Calculated properties

Crystal, Symmetry, Method, Result, experiment
orthorhombic Na2Li3CoO4, Pnnm, r²SCAN+U shifted to the HSE06 gap, refractive index na at 589 nm 1.78; refractive index nb at 589 nm 1.79; RI at 589 nm (along c) 1.84, -
triclinic (B2H4Br2)(H2), P-1, r²SCAN+rVV10 shifted to the HSE06 gap, refractive index at 589 nm for light polarized at 23° to a 1.56; 589 nm refractive index for polarization 36° off the c-axis 1.59; refractive index n at 52° from [010] (λ = 589 nm) 1.81, -
trigonal KLaAg2Sb2, P-3m1, r²SCAN+rVV10 shifted to the HSE06 gap, RI at 589 nm (polarization ⊥ c) 5.24; RI at 589 nm (along c) 3.53, -
SrCuTiSe3, Cmcm, r²SCAN shifted to the HSE06 gap, refractive index na at 589 nm 3.36; refractive index nb at 589 nm 2.74; RI at 589 nm (along c) 3.42, -
monoclinic C6H16Cl2N2O3, P2_1, r²SCAN+rVV10 shifted to the HSE06 gap, refractive index nb at 589 nm 1.63; RI at 589 nm (close to the ab-plane normal) 1.63; refractive index at 589 nm for light polarized at 7° to a 1.67, -
monoclinic Al2SnOCl6, P2_1/c, r²SCAN+rVV10 shifted to the HSE06 gap, refractive index at 589 nm for light polarized at 11° to a 1.80; refractive index nb at 589 nm 1.82; 589 nm refractive index for polarization 31° off the c-axis 1.83, -
RbLaMnS3, Cmcm, r²SCAN+rVV10 shifted to the HSE06 gap, refractive index na at 589 nm 2.28; refractive index nb at 589 nm 2.08; RI at 589 nm (along c) 2.29, -
UGeCl6, R-3, r²SCAN+U shifted to the HSE06 gap, RI at 589 nm (polarization ⊥ c) 2.05; RI at 589 nm (along c) 2.07, -
triclinic AgAlBr3Cl, P1, r²SCAN+rVV10 shifted to the HSE06 gap, 589 nm refractive index for polarization 40° off the c-axis 1.81; refractive index n at 24° from [010] (λ = 589 nm) 1.83; refractive index at 589 nm for light polarized at 34° to a 1.85, -
monoclinic Pb2US4Br, C2/m, r²SCAN+rVV10 shifted to the HSE06 gap, 589 nm refractive index for polarization 26° off the c-axis 2.79; refractive index nb at 589 nm 3.19; refractive index at 589 nm for light polarized at 53° to a 3.39, -
orthorhombic Na2SbF5 (sodium pentafluoroantimonate(III)), P2_12_12_1, r²SCAN shifted to the HSE06 gap, refractive index na at 589 nm 1.54; refractive index nb at 589 nm 1.49; RI at 589 nm (along c) 1.55, "refractive index 1.476 (at 589 nm, greatest principal value)"
tetragonal (H5O2)2(SO4), P-42_1c, r²SCAN+rVV10 shifted to the HSE06 gap, RI at 589 nm (polarization ⊥ c) 1.49; RI at 589 nm (along c) 1.45, -